DFT results

With PW91, we obtain for NiSi (nickel monosilicide) (space group #62) (with the lattice vectors of NiGe) a density of states N(E) averaged over approximately E_F ± 0.2 eV of 0.347 states/eV per atom.